First-principles data

According to r2SCAN+rVV10 with HSE06 band edges, a hydrogen interstitial defect (H_i) in tetragonal AgIn3P2Se2 [P-4m2] has an ε(+1/0) − E_v of 0.93 eV and an E_c − ε(+1/0) of 0.01 eV.

According to r2SCAN+rVV10 with HSE06 band edges, a lithium interstitial defect (Li_i) in orthorhombic Pd(IO3)2 [Pbca] (in equilibrium with the phases into which the crystal would decompose) (remark: further charges may be stable) has a midgap formation energy of 1.85 eV.

At the r2SCAN meta-GGA level, a (110)-oriented surface of tetragonal Nb2FeB2 [P4/mbm] (a half-occupied layer of B termination above Nb) shows a workfunction of 4.41 eV.

At the r2SCAN meta-GGA level, the (001) surface of NiPd5 [P4/mmm] (ending in Pd over Pd and Ni) shows a workfunction of 5.08 eV.